| Formula | Space group | Functional | Shear modulus [GPa] | Young's modulus [GPa] | experiment |
|---|---|---|---|---|---|
| orthorhombic Er₂Pt₉Ga₃ | Cmcm | r²SCAN | 48 | 132 | - |
| AlTiN2 | P4/mmm | r²SCAN | 203 | 490 | Ti0.5Al0.5N (alloy): Young's modulus 450 GPa (film, sputtered coating, approximate value, residual stress -1.5 GPa) |